Computed values

HSE12 predicts that the (110) surface of Y5ScAl4 (P4/mmm) (5.0 Å film) (remark: doubtful) has an electronic density of states near the Fermi level (within about 0.2 eV) of 0.540 states/eV per atom.
hybrid DFT (HSE06) gives a (10-11) slab of barium disilicide (P6/mmm) (t_film = 11.6 Å) a work function of 2.98 eV.